## Y2CoPt3Si4 (P-4m2)
DFT-PBEsol results
single-crystal elastic constant C13: 144.9 GPa
single-crystal elastic constant C33: 244.5 GPa
single-crystal elastic constant C44: 75.38 GPa
maximum local spin moment: 0.675 μB
Hill-averaged Poisson ratio: 0.338
longitudinal wave velocity of the polycrystalline aggregate: 5.084 km/s

## Pd2CuGa (P4/mmm), +1.6% biaxial strain in the (001) plane
DFT-HSE06 results
volume: 14.1 Å3/atom

## tetragonal ordered In$_{0.8}$Al$_{0.2}$P (No. 119)
GFN1-xTB (tight binding) results
bulk modulus: 69 GPa

## tetragonal ZrCo$_{2}$P$_{2}$ (No. 139)
DFT-HSE06 results
remark: doubtful: it includes the strain energy of another functional's geometry
formation energy from the elements: -0.91 eV atom⁻¹

## monoclinic Mg$_{3}$MoO$_{6}$ (No. 12)
DFT (LDA) results
remark: doubtful: it includes the strain energy of another functional's geometry
formation energy from the elements: -2.76 eV atom⁻¹

## Li2Ge2Se3 (C2/m)
DFT-PBEsol results
bulk modulus: 26 GPa

## trigonal Ti$_{2}$WMoCo$_{8}$ (No. 156), under 3 GPa
MACE-MPA-0 (machine-learned potential) results
volume: 12.1 Å3/atom

## trigonal Ti$_{3}$MoIr$_{2}$ (No. 164)
MACE-MPA-0 (machine-learned potential) results
bulk modulus: 222 GPa